DFT results

At the HSE06-D3(BJ)//r2SCAN+rVV10 with a ωB97M-V cluster correction level, the etch step (*Si)2SiF2 + Br2(g) → (*Si)SiBrF2 + *SiBr (Br2 breaking the Si-Si back bond; once the site has reacted with 1 F2) on Si(100)-(2×1), with one F on each dimer atom (1.18 nm² cell) (remark: not checked against measurements) shows an energy of adsorption before reaction (negative = favourable) of -0.26 eV and an energy of the product state with respect to the non-interacting reactants of -1.59 eV.
At the HSE06-D3(BJ)//r2SCAN+rVV10 with a ωB97M-V cluster correction level, the etch step (*Ge)GeF3 + H2O(g) → *GeH + GeF3(OH)(g) (H2O breaking the last Ge-Ge back bond; once the site has reacted with 2 HF) on Ge(111) with a monolayer of H (one on each outermost Ge atom) (in-plane cell area of 1.25 nm²) (remark: not checked against measurements) shows an energy of adsorption before reaction (negative = favourable) of -0.30 eV.
At the ωB97M-V//r2SCAN+rVV10 level, the ligand transfer O* + CH3COCl → O-CO(CH3)* + Cl*, which hands Cl to a top Si atom (originally bonded to 4 O) on amorphous SiO2 with 1.4 free OH per nm² (1.45 nm² cell) (remark: not checked against measurements; one patch of a glass that a learned potential made; the site is in a strained three-membered ring; the surface is metastable, as it has a lower form) shows an adsorption energy of the reactant in the initial state, negative when bound of -0.97 eV, a reaction energy ΔEr from the isolated reactants to the product of -1.61 eV and a product energy relative to the isolated reactants, at the most favourable site found of -1.75 eV.
According to HSE06-D3(BJ)//r2SCAN+rVV10, the reaction N-H* + SiHMe(OEt)2 → N-SiHMe(OEt)* + EtOH (first ligand exchange) on β-Si₃N₄(0001) surface with 6.0 NH₂/nm² and 6.0 NH/nm² (simulation cell of area 1.50 nm²) (remark: not checked against measurements) has a pre-reaction adsorption energy (negative = energetically favorable) of -0.77 eV, a ΔE_rxn (separated reactants → separated products) of -0.08 eV, an E_rxn at the preferred site among those considered (non-interacting reactants to non-interacting products) of -0.16 eV, a ΔE_rxn from separated reactants to products still adsorbed on the surface of -0.23 eV and a desorption energy of the gas-phase product of 0.15 eV.